First-principles data

DFT-PBEsol run on Ca2SnSiAs4 (I-4, #82) finished: lowest optical-branch frequency at the BZ center (negative for an imaginary mode) = 36.64 cm⁻¹
DFT-r2SCAN run on PbGe2 (Imm2, #44), on the lattice of SnGe2 finished: lowest optical-branch frequency at the BZ center (negative for an imaginary mode) = 31.84 cm⁻¹